Calculated properties

[r²SCAN] cubic Cu4S4Ti in P-43m, cubic, temperature: 300: lattice thermal conductivity κL in the c direction at 300 K from the phonon BTE with the r2SCAN functional = 4.23 W m⁻¹ K⁻¹
[DD-RSH-CAM with spin-orbit coupling] tetragonal AtF2ISr2 in P4mm, tetragonal: calculated minimum direct energy gap less the fundamental gap with the dielectric-dependent range-separated hybrid DD-RSH-CAM = 0.00 eV